Calculated properties

Crystal  Space group  System  Theory  Result
ZrS  -  (110) film, about 8 Å thick, with P for the outermost S  PBE  mean nearest-neighbour distance 2.509 Å; thickness between the outermost atoms 5.598 Å; substituent–host NN distance in the slab 2.582 Å
MgGeO3  C2/m  (100) surface, slab thickness = 18.5 Å  PBEsol  mean nearest-neighbour distance 1.822 Å; extent of the slab's atomic coordinates along the surface normal 18.46 Å; shortest interatomic distance 1.735 Å
In2AlAs3  I-4m2  (100) surface, 10.5 Å film  r2SCAN  mean nearest-neighbour distance 2.540 Å; extent of the slab's atomic coordinates along the surface normal 9.054 Å; shortest interatomic distance 2.425 Å
PdPtSi2  Pmc21  (110) surface, slab thickness = 9.2 Å  PBE  mean nearest-neighbour distance 2.424 Å; extent of the slab's atomic coordinates along the surface normal 7.913 Å; shortest interatomic distance 2.399 Å
KCl  -  thin film exposing the (110) face, about 9 Å thick, with sodium in place of the outermost potassium  PBEsol  mean nearest-neighbour distance 2.835 Å; thickness between the outermost atoms 6.214 Å; substituent–host NN distance in the slab 2.722 Å
W3S4Se2  Cm  2D sheet, 2 layers thick  PBE+D3(BJ)  mean nearest-neighbour distance 2.435 Å; thickness between the outermost atoms 9.493 Å; mean interlayer distance 6.179 Å
TaTi  Cmmm  (010) surface, slab thickness = 13.9 Å  PBE  mean nearest-neighbour distance 2.759 Å; extent of the slab's atomic coordinates along the surface normal 11.52 Å; shortest interatomic distance 2.725 Å
SnNiAg2  P4/nmm  (100) surface, slab thickness = 6.3 Å  PBEsol  mean nearest-neighbour distance 2.638 Å; extent of the slab's atomic coordinates along the surface normal 4.463 Å; shortest interatomic distance 2.510 Å
tetragonal BiOI  -  2D sheet, 1-layer-thick film  rev-vdW-DF2  mean nearest-neighbour distance 2.698 Å; thickness between the outermost atoms 6.189 Å; a-axis lattice constant 4.005 Å
CuO  P42/mmc  (101) surface, slab thickness = 7.6 Å  PBEsol  mean nearest-neighbour distance 1.856 Å; extent of the slab's atomic coordinates along the surface normal 6.058 Å; shortest interatomic distance 1.819 Å
NbCrO4  I-4m2  (100) surface, slab thickness = 5.8 Å  r2SCAN  mean nearest-neighbour distance 1.893 Å; extent of the slab's atomic coordinates along the surface normal 4.458 Å; shortest interatomic distance 1.803 Å
SnGe3Te4  Cm  (010) surface, slab thickness = 4.2 Å  PBEsol  mean nearest-neighbour distance 2.786 Å; extent of the slab's atomic coordinates along the surface normal 2.313 Å; shortest interatomic distance 2.761 Å
Sr  -  thin film exposing the (10-10) face, about 7 Å thick, with calcium in place of the outermost strontium  PBEsol  mean nearest-neighbour distance 3.822 Å; thickness between the outermost atoms 4.209 Å; substituent–host NN distance in the slab 3.822 Å
Cu2AgNi  P4mm  (110) surface, slab thickness = 3.8 Å  r2SCAN  mean nearest-neighbour distance 2.424 Å; extent of the slab's atomic coordinates along the surface normal 2.129 Å; shortest interatomic distance 2.334 Å
Al2Ni2CoTi  Amm2  (010) surface, slab thickness = 8.3 Å  PBEsol  mean nearest-neighbour distance 2.419 Å; extent of the slab's atomic coordinates along the surface normal 6.387 Å; shortest interatomic distance 2.356 Å
hexagonal CdTe  -  (10-10) surface, slab thickness = 8.1 Å  PBE  mean nearest-neighbour distance 2.795 Å; extent of the slab's atomic coordinates along the surface normal 5.980 Å; shortest interatomic distance 2.749 Å